Calculated properties

1. YAgW2O8 (C2/m): r2SCAN highest mode slope 4.2 cm-1/GPa, highest mode Gruneisen parameter 0.51, least Gruneisen parameter of modes from 50 cm-1 0.06, bulk modulus 114 GPa